DFT results

Q: What does r2SCAN give for Sr2RhCu6Zn in C2/m?
A: The optical absorption per unit volume of a small spherical particle in water between 400 and 700 nm is 20 μm²/μm³ and the optical absorption per unit volume of a small spherical particle in water between 700 and 1350 nm is 5.5 μm²/μm³.

Q: What does r2SCAN give for Mg6InBi in P4/mmm?
A: The optical absorption per unit volume of a small spherical particle in water between 400 and 700 nm is 9.3 μm²/μm³ and the optical absorption per unit volume of a small spherical particle in water between 700 and 1350 nm is 3.4 μm²/μm³.